{"formula": "Ag3Zn4Al2", "sg": "C2/m", "case": "Ag-site Cu (CuAg) (next to 2 Ag, 4 Al and 6 Zn), 1-in-12 replacement", "xc": "rev-vdW-DF2", "mean density of states in a window of roughly ±0.4 eV centred on E_F [states/eV per atom]": 0.283}